Calculations on vacancy-assisted sodium migration in WC (P-6m2) (substitutional on the W site, paired with V_W) with DFT-r2SCAN yield a Bader charge of Na (at the transition state) of 0.75 e, a magnetic moment of Na (at the transition state) of 0.0 μB, a relaxation volume (at the transition state) of 0.1 Å³, a shortest Na-C distance (at the transition state) of 2.19 Å and a shortest Na-W distance (at the transition state) of 2.47 Å.

With DFT-r2SCAN, we obtain for an extra Na atom in amorphous Si2N2O (charge +1, mean over cells) (remark: a learned potential made the glass; the guest binds to a flaw of the glass in some cells) a Bader charge of Na (at the start of migration) of 0.90 e, a net spin moment (at the start of migration) of 0 μB, a distance from Na to its nearest atom (at the start of migration) of 2.28 Å and a strain energy of the glass (at the start of migration) of 0.29 eV.

Calculations on the carbon-sodium pair (C_O–Na_i) in quartz (SiO2) (P3221) (charge -1, atom: Na with 5 O at 2.14 to 2.61 Å and 1 Si at 2.74 Å, part of the defect) with DFT-r2SCAN yield a Bader charge of Na (ground state) of 0.87 e.

Calculations on sodium interstitial in amorphous Nb2O5 (in the +1 charge state, mean over the most stable site of each cell) with DFT-r2SCAN (remark: a learned potential made the glass) yield a Bader charge of Na of 0.91 e and a net spin moment of 0 μB.

Calculations on an extra Na atom in organosilicate glass (SiCOH) with one methyl group to each Si (charge +1, mean over cells' lowest sites) with DFT-r2SCAN (remark: the glass is a bond-switching model) yield a Bader charge of Na of 0.90 e and a net spin moment of 0 μB.

With r²SCAN+rVV10, we obtain for one Na atom on substrate-free monolayer 1H-MoS2 with one vacant Mo site (at its adsorption site) a Bader charge of Na of 0.90 e, a Hirshfeld moment of Na of 0.00 μB, a net spin moment of 1 μB and a shortest Na-S distance of 2.69 Å.

With DFT-r2SCAN, we obtain for sodium interstitial in amorphous WO3 (charge state +1, averaged over cells) (remark: a learned potential made the glass) a Bader charge of Na (at the transition state of migration) of 0.95 e, a net spin moment (at the transition state of migration) of 0 μB, a distance from Na to its nearest atom (at the transition state of migration) of 2.25 Å and a strain energy of the glass (at the transition state of migration) of 0.20 eV.

With DFT-r2SCAN, we obtain for interstitial Na at the intrinsic stacking fault on (111) in ZnTe (F-43m) (charge state +1) a Bader charge of Na (on the lowest site in the fault) of 0.83 e, a distance from Na to its nearest atom (on the lowest site in the fault) of 2.904 Å, a Bader charge of Na (far from the fault) of 0.82 e and a distance from Na to its nearest atom (far from the fault) of 2.83 Å.